Calculated properties

HSE06+D3 gives Bi4TeSe3S2 (space group Cm) a mass per unit volume of 7.236 g cm⁻³, an avg. NN distance r_NN of 2.873 Å, a lattice constant a of 19.88 Å, a cell parameter along the b axis of 4.125 Å, a c lattice constant of 7.131 Å and an angle between the a and c axes of the conventional cell of 97.02 degrees. HISS gives Pd3NiZn2 (space group Cmmm) a calculated bandgap of 0.00 eV.